Computed values

sublimation 1/4 Ag4(C10H17N2)4(s) → AgC10H17N2(g) (C10H17N2 has SMILES CC1(C)CC2CC(C)(C)[N-]C2=N1), molecular crystal, space group Fddd, 2 formula units per primitive cell, an ordered model of a disordered crystal by rev-vdW-DF2 (remark: this method missed its lab check on differences between like compounds; probably too high, as the crystal has no thermal expansion or disorder) → sublimation entropy at 298 K and 1 bar 246 J/(mol K)
amorphous gallium zinc oxide with an atomic Ga:Zn ratio of 1:1, O atom (bonded to 2 Ga and 1 Zn; 3.03 Å from the defect) at an O vacancy with one H 2.5 Å away (charge -1; as H on metal; the missing O was bonded to 1 Ga and 2 Zn; the metals nearest to the vacant site are Ga at 1.6 Å, Zn at 1.7 Å, Zn at 2.2 Å, Ga at 2.9 Å and Ga at 3.3 Å) by r²SCAN (remark: not checked against measurements; a learned potential made the glass; metals trap two of the electrons; without the cell's charged background, about 0.2 eV higher per unit of positive charge; with the core hole its sign may differ) → initial-state O 1s binding-energy shift (relative to its element's mean in the defect-free film) -0.07 eV, initial-state O 1s binding-energy shift (relative to the same atom without the defect) -0.46 eV
bare Cu(111), C atom (in C2H5N; bonded to 3 H and N) of the adsorbed product of the step NMe2* → MeN=CH2* + H* (earlier: NMe2 is adsorbed alone), coverage 1.14 per nm² by r2SCAN on r2SCAN+rVV10 geometries (remark: the product may have lower forms) → Bader charge of C (ground state) 0.32 e, Bader charge of C (with the core hole, counting its charge) -0.80 e, adsorbate's gain of Bader electrons with the core hole (which overstates the charge transfer) 0.49
(001)-oriented monoclinic HfO$_{2}$ after surface hydroxylation (7.6 × 10¹⁴ OH/cm² in bridging sites), surface O atom (bonded to 2 Hf, and to Hf of the adsorbate; 0.1 Å below the adsorbate-free surface's top heavy atom; O-Hf 2.05 to 2.15 Å, O-adsorbate Hf 2.03 Å; one of 2 alike) beside the adsorbed product of the step O-H* + O-Hf(NMe2)3* → (O)2Hf(NMe2)2* + HNMe2 (earlier: Hf(NMe2)4 binds at O-H and loses NMe2 as HNMe2), θ = 0.95 nm⁻² by r2SCAN on r2SCAN+rVV10 geometries (remark: the product may have lower forms) → Bader charge of O (ground state) -1.27 e, Bader charge of O (with the core hole, counting its charge) -0.78 e, range of the initial-state O 1s shifts over the like atoms (highest less lowest) 0.12 eV
Mo (Im-3m), Sc migration by the vacancy mechanism, on Mo's site, paired with a vacancy of Mo by r²SCAN → Bader charge of Sc (at the transition state) 1.38 e, magnetic moment of Sc (at the transition state) 0 μB, relaxation volume (at the transition state) -2.5 Å³, shortest Sc-Mo distance (at the transition state) 2.75 Å
hydroxyl-covered (0001) face of alpha-Al$_{2}$O$_{3}$ bearing 15.3 bridged OH groups per square nanometre, surface O atom (bonded to H and 2 Al, and to Al of the adsorbate; donating 2 H bonds to O; level with the adsorbate-free surface's top heavy atom; one of 3 alike) beside intact adsorbed Al2Cl6, θ = 0.73 nm⁻² by PBEsol ΔSCF on r2SCAN+rVV10 geometries (remark: its lab check passed, but had no case like this; partly dissociated, with a bond stretched by over 18%) → core-level O 1s binding energy (from the vacuum level of the adsorbate-free surface, calibrated to one measured line) 536.43 eV, core-level O 1s binding-energy shift (relative to the substrate's own line) 2.09 eV
zinc-blende GaP, O$_{\mathrm{P}}$–Zn$_{\mathrm{Ga}}$, charge -1, spin 1/2, about Cs symmetry, nucleus: Ga with 4 P at 2.36 to 2.37 Å, 3.94 Å from the atom with the most spin by PBEsol on HSE06 geometries (remark: this charge is never the stable one; the isotropic part lacks core polarization) → isotropic ⁶⁹Ga hyperfine coupling a 96.1 MHz, axial ⁶⁹Ga hyperfine coupling b (A∥ = a + 2b) 4.22 MHz
otherwise adsorbate-free GaAs(110) surface, reaction H* + H* → H2(g) (recombinative desorption) at two bonded surface atoms (Ga-H and Bi-H), surface supercell of 1.35 nm² by r2SCAN+rVV10 → Bader charge of the reacting Bi atom at the transition state -0.08 e, Bader charge of the reacting Ga atom at the transition state 0.73 e
fourth transition state in the aqueous cleavage of the Si-O bond of SiF3-OSn(OH)3 (a cluster model of a silicate of Sn) by HF with H3O⁺, 3 further explicit waters, etchant at 1 mol/L, its parts already together, associative path; at this point: Si-O breaks and H transfer by B3LYP-D4/C-PCM → Si-O distance (bond to the leaving group) 2.762 Å, magnitude of the imaginary frequency 55 cm-1
amorphous Si$_{3}$N$_{4}$ with 4.3 NH$_{2}$/nm² and 4.3 NH/nm², band of the twist of NH2 bonded to Hf and Si (one mode per cell) at the reacting site after the step N-H* + HfCl4 → N-HfCl3* + HCl, simulation cell of 1.2 nm² by rev-vdW-DF2 (remark: not checked against measurements; one small patch, and a learned potential made the glass; the product may have lower forms) → infrared intensity (per cell, field normal to the surface) 0.1 km/mol
a-In–Ga–Zn–O with cation ratio In:Ga:Zn = 1:1:2, O atom (neighbours Zn at 1.92 Å (which has 3 O), Ga at 1.93 Å (4 O), Zn at 2.11 Å (5 O), In at 2.17 Å (6 O); 2.55 Å from the defect) at an O vacancy holding one H (charge -1; as H on metal; the missing O was bonded to 1 In, 1 Ga and 2 Zn; nearest metals In at 1.7 Å, Zn at 2.1 Å, Zn at 2.2 Å, Ga at 2.6 Å and Ga at 3.5 Å) by r²SCAN (remark: not checked against measurements; a learned potential made the glass; metals trap two of the electrons, and in HSE06 such forms are almost never as stable as charge +1; without the cell's charged background, about 0.2 eV higher per unit of positive charge; with the core hole its sign may differ) → initial-state O 1s binding-energy shift (relative to its element's mean in the defect-free film) -0.07 eV, initial-state O 1s binding-energy shift (relative to the same atom without the defect) -0.86 eV
HfO2 on Ge(001), Ge atom (bonded to 1 P at 2.40 Å and 3 Ge at 2.44 to 2.47 Å; bonded to the added P; 1.9 Å into the Ge from the interface) at a Ge dangling bond (backed by two Ge and one O) with P in place of the Ge (charge 0; 0.3 Å into the Ge from the interface) in a stack by HSE (remark: one small model of the interface; includes a wider rearrangement of the stack) → intrinsic-atomic-orbital (IAO) charge of Ge (ground state) -0.06 e
the product complex of the gas-phase protolysis Ir(cod)Cp + CH3OH → Ir(CH3O)(cod) + CpH, singlet; cod: 1,5-cyclooctadiene by r2SCAN-D4//ωB97X-D3(BJ) (remark: not checked against measurements) → enthalpy at 298 K relative to the separated reactants 53.7 kJ/mol
elementary step AlI$_{3}$* → AlI$_{2}$* + I* on Al$_{3}$Sc(111) (Al/Sc termination) precovered with 3.0 cyclopentadienyl (Cp) per nm², A = 2.03 nm² by optB88-vdW//rev-vdW-DF2 (remark: the same calculation in rev-vdW-DF2 missed its lab check on clean surfaces' barriers; may include a further rebuilding of the surface; it binds differently on the clean surface; the clean surface's cell may differ in width) → energy of the transition state less that on the clean surface, both relative to the gas 1.59 eV
initially bare Rh(100), after adsorbing 0.9 H per nm², reaction 1/2 H2(g) → H(surface), 1.15 nm² cell by RPBE//r2SCAN+rVV10 (remark: r2SCAN+rVV10 missed its lab check) → mean reaction energy (from zero up to this coverage) -0.34 eV
alpha-quartz SiO2 (P3221), Al on Si's site next to Al on Si's site, in its lowest form at each charge by DD-r2SCAN (remark: not checked against measurements) → relaxation volume (charge -1, Fermi level at the valence band top) 18.8 Å³, relaxation volume (charge -1, Fermi level at the conduction band bottom) -1.8 Å³
wurtzite AlN (P63mc), Re on Al's site, net spin 4 μB at charge 0 and 5 μB at charge -1, in a metastable form at charge 0 by HSE → mass-weighted displacement ΔQ between the charge states (0/-1) 3.37 amu^½ Å, largest displacement of an atom between the charge states (0/-1) 0.26 Å
Hf(N(CH$_{3}$)$_{2}$)4 + CH$_{3}$ → Hf(CH$_{3}$NCH$_{2}$)(N(CH$_{3}$)$_{2}$)3 + CH$_{4}$ (gas-phase abstraction) by transition-state theory with Eckart tunneling on PBE0-D3(BJ)//ωB97X-D3(BJ) (remark: not checked against measurements) → log10 of the rate constant in cm³ molecule⁻¹ s⁻¹ (100 °C, high-pressure limit) -14.8, log10 of the rate constant in cm³ molecule⁻¹ s⁻¹ (200 °C, high-pressure limit) -14.4, log10 of the rate constant in cm³ molecule⁻¹ s⁻¹ (300 °C, high-pressure limit) -14.1, log10 of the rate constant in cm³ molecule⁻¹ s⁻¹ (400 °C, high-pressure limit) -13.8
Co$_{2}$Si (Pnma, orthorhombic), random distribution of Co on the Si sublattice, defect concentration 9% on the Si sublattice, 3.1 per 100 sites overall, FM starting configuration by GGA-PBEsol → density 8.03 g/cm³, volume change from the perfect crystal with as many sites (uncertain by 0.5 points or more) 0.3 %
CoSi$_{2}$(111) with Si–Co–Si trilayer termination and 8.2 Br atoms nm⁻² adsorbed on the initially clean surface, reaction HBr(g) → Br(surface) + 1/2 H2(g), cell area 1.10 nm² by r2SCAN+rVV10 (remark: not checked against measurements) → mean reaction energy (from zero up to this coverage) -1.44 eV
zinc blende AlN with In on 8.33% of the cation sites and Lu on 8.33% of the cation sites, stress-free, one quasi-random Al40In4Lu4N48 cell by GGA-PBEsol (remark: not checked against measurements) → lattice constant a 4.483 Å
step N$_{2}$H$_{4}$* → NH$_{2}$NH* + H* on TMM-precovered Ru(10-15) (2.2 TMM/nm²), 1.35 nm² cell, tmm: trimethylenemethane by r2SCAN+rVV10//rev-vdW-DF2 (remark: the same calculation in rev-vdW-DF2 missed its lab check on clean surfaces' barriers; the layer has a lower arrangement that the search missed; counts from the reactant's rearranged layer; the search may have missed a lower arrangement of the layer) → energy of the transition state less that on the clean surface, both relative to the gas 0.18 eV
diamond cubic Si (Fd-3m), N on Si's site next to Pt on Si's site, in its lowest form at each charge by HSE → change in formation energy at a hydrostatic volume change of -1.5% (charge +1, Fermi level at the valence band top) -263 meV, change in formation energy at a hydrostatic volume change of +1.5% (charge +1, Fermi level at the valence band top) 250 meV, change in formation energy at -2% biaxial strain in the (001) plane in the most favourable orientation (charge +1, Fermi level at the valence band top) -396 meV, change in formation energy at +2% biaxial strain in the (001) plane in the most favourable orientation (charge +1, Fermi level at the valence band top) 545 meV, change in formation energy at -1% strain under uniaxial stress along [110] in the most favourable orientation (charge +1, Fermi level at the valence band top) -112 meV, change in formation energy at +1% strain under uniaxial stress along [110] in the most favourable orientation (charge +1, Fermi level at the valence band top) 55 meV
adsorbate-free Ta (110) facet, surface Ta atom (bonded to 14 Ta, and to N of the adsorbate; 2.2 Å below the adsorbate-free surface's top heavy atom) beside reacted NF3 (split into N (on Ta) and 3 × F (on Ta)), θ = 0.81 nm⁻² by PBEsol ΔSCF on r2SCAN+rVV10 geometries (remark: its lab check passed, but had no case like this; other products may be lower) → core-level Ta 4f7/2 binding energy (from the Fermi level, calibrated to one measured line) 22.00 eV, core-level Ta 4f7/2 binding-energy shift (relative to the substrate's own line) 0.43 eV
amorphous indium gallium oxide with an atomic In:Ga ratio of 1:5, Ga atom (bonded to 6 O; 2.66 Å from the defect) at interstitial H (charge -1; as a hydroxyl; nearest metals Ga at 2.4 Å, Ga at 2.7 Å, In at 2.7 Å, Ga at 2.8 Å and In at 3.2 Å) by HSE06 on r2SCAN geometries (remark: such values missed their lab check; a learned potential made the glass; it may ionize in a larger cell; metals trap two of the electrons, and in HSE06 such forms are almost never as stable as charge +1) → quadrupole coupling C_Q of ⁷¹Ga 31.2 MHz
CoSi (P2$_{1}$3, cubic), migration of the Br interstitial, Br displaces a lattice Co atom and takes its site en route, HBr and H$_{2}$ partial pressures of 1 bar each, dilute-solution approximation, compound formation neglected by RPBE + harmonic transition-state theory on rescaled r2SCAN geometries and vibrations (remark: not checked against measurements; the small cell strains the interstitial, raising its energy; the small cell strains the saddle, raising its energy; one saddle of the network is mostly a move of host atoms, with an assumed prefactor; an unconverged hop may be higher) → log10 of the permeability in atoms/(m s) (100 °C) -141.9, log10 of the permeability in atoms/(m s) (400 °C) -71.3, log10 of the permeability in atoms/(m s) (800 °C) -38.6
additional phosphorus atom in the amorphous W$_{4}$N matrix, initial guess: largest voids, structure relaxed, mean across sites by r²SCAN (remark: a learned potential made the glass) → Bader charge of P (at the easiest hop's saddle) -0.98 e, Bader volume of P (at the easiest hop's saddle) 15.0 Å³, magnetic moment of P (at the easiest hop's saddle) 0 μB, distance from P to its nearest atom (at the easiest hop's saddle) 2.27 Å
reactant complex of the gas-phase reaction Ti(N(CH3)2)4 + SiH3NHSiH3 → Ti(N(SiH3)2)(N(CH3)2)3 + HN(CH3)2, singlet; second reactant: a molecular model of an imide bridge; surface modeled: silicon nitride by PW6B95-D3(BJ)//ωB97X-D3(BJ) (remark: not checked against measurements) → enthalpy at 298 K relative to the separated reactants -29.2 kJ/mol
wet-etch step in which OH⁻, with N(CH$_{3}$)$_{4}$⁺ present, breaks the Si-Si bond of SiHF-Si on an edge of a ten-atom silicon cluster terminated by H (cluster model of the (100) Si face), in aqueous solution, 3 extra explicit H2O, [preassociated etchant] = 1 M, associative mechanism by ωB97M-V/SMD//B3LYP-D4 (remark: this method missed its lab check; no saddle was found, so a constrained structure stands in for it) → electronic energy of the first transition state relative to the separated reactants (Si-O forms and H transfer) -33.0 kJ/mol, electronic energy of the second transition state relative to the separated reactants (Si-Si breaks) -92.8 kJ/mol
ZnTe (F-43m), In on Zn's site, charge +1, no free-carrier scattering by r2SCAN + T-matrix and Boltzmann transport (remark: this method missed its lab check on dopants that give free carriers; the defect's scattering is probably a little low; the change in the bonds probably reaches beyond the atoms calculated) → threshold defect concentration (lowering the lattice thermal conductivity at 300 K by 10%) 7.9e+19 cm⁻³
rutile SnO$_{2}$ (P4$_{2}$/mnm, tetragonal), In$_{\mathrm{Sn}}$–In$_{\mathrm{Sn}}$, charge -1, spin 1/2, about Cs symmetry, nucleus: Sn with 6 O at 2.03 to 2.07 Å, 4.68 Å from the atom with the most spin by DD-PBE0 on HSE06 geometries (remark: the isotropic part lacks core polarization) → isotropic ¹¹⁹Sn hyperfine coupling a 16.0 MHz, axial ¹¹⁹Sn hyperfine coupling b (A∥ = a + 2b) 0.43 MHz
the reactant complex of the gas-phase oxidative addition Rh(Me-amd)(CO) + H2S → RhH(Me-amd)(SH)(CO), singlet; Me-amd: N,N'-dimethylacetamidinate by ωB97X-D3(BJ) → S-H distance (bond that the reaction breaks) 1.35 Å, S-H Mayer bond order (bond that the reaction breaks) 0.94, Rh-S distance (bond that the reaction forms) 2.29 Å, Rh-S Mayer bond order (bond that the reaction forms) 0.67, Rh-H distance (bond that the reaction forms) 2.98 Å, Rh-H Mayer bond order (bond that the reaction forms) 0.00